Computed values

HSE06, as a correction to r2SCAN+rVV10 predicts that the alpha-SnWO4 (010) surface has an ionization energy I from DFT-HSE06 of 5.39 eV and a depth of the HSE06 conduction band edge below the vacuum level at the most stable surface of 3.52 eV.
r2SCAN meta-GGA gives Sm2Ir2Cd (space group Immm) a volume of 22.1 Å3/atom.